Simulation summary

Crystal & Symmetry & System & Functional & Remark & Result & observed \\
\hline
tetragonal Cs$_{2}$MnF$_{2}$Cl$_{4}$ & I4/mmm & - & DD-r²SCANH & - & calculated band-gap energy 3.43 eV & - \\
NiCuAs & P4/nmm & on the lattice of NiZnAs & LDA & - & DOS near E$_{F}$ (about ±0.2 eV) 0.708 states/eV per atom & - \\
tetragonal Pt$_{5}$AlP & P4/mmm & - & MACE-MPA-0 (machine-learned potential) & - & cell volume per atom 15.2 Å^3/atom & - \\
Hf7TiN4 & Imm2 & - & PBEsol & - & cell volume per atom 14.7 Å^3/atom & - \\
monoclinic Y$_{2}$ScCu$_{2}$AgO$_{6}$ & C2 & - & r2SCAN & - & electron effective mass m* 0.74 m₀ & - \\
Zr2InGa & P4/mmm & - & PET-OMat-S (machine-learned potential) & without LO-TO splitting & maximum zone-center phonon frequency (no LO-TO splitting) 211 cm⁻¹ & - \\
CsMgAgO2 & Cmme & - & SevenNet-0 (machine-learned potential) & without LO-TO splitting & maximum zone-center phonon frequency (no LO-TO splitting) 498 cm⁻¹ & - \\
triclinic Cd$_{2}$Zn$_{4}$SeS$_{5}$ & P1 & uniaxial [001] strain of +1% & PBEsol & - & lowest zone-center optical phonon frequency (negative if imaginary) 50.58 cm⁻¹; mean high-frequency relative permittivity 6.447; isotropically averaged refractive index n(λ → ∞) 2.539 & - \\
monoclinic Sc$_{2}$Se$_{3}$ (scandium(III) selenide) & P2$_{1}$/m & - & LC-ωPBE & - & calculated direct band gap 6.192 eV & Sc2Se3 (Fddd): band gap = 2.13 eV \\
orthorhombic YGeBi & Cmcm & - & HSEsol & - & calculated band-gap energy 0.00 eV & - \\
orthorhombic ordered MgS$_{0.2}$Se$_{0.8}$ & Immm & pressure: 6 GPa & DD-RSH-CAM & - & calculated band-gap energy 3.23 eV & - \\
cubic Ta$_{3}$In & Pm$\bar{3}$n & - & HSE06 & - & calculated band-gap energy 0.00 eV & - \\